DFT results

| Crystal | Theory | Remark | N(E) within ~0.2 eV of EF [states/eV per atom] | Mean carrier speed at the Fermi energy [10⁵ m/s] | Spin polarisation in the vicinity of the Fermi level [%] | Highest spin magnetic moment among all atomic sites [μ_B] | experiment |
|---|---|---|---|---|---|---|---|
| Cu3Au-type MnZn3 | OFR2 | not the ground state | 0.545 | 5.323 | -34.33 | 3.074 | MnZn3 (α): ordered moment = 2.5 μB (for Mn, neutron diffraction) |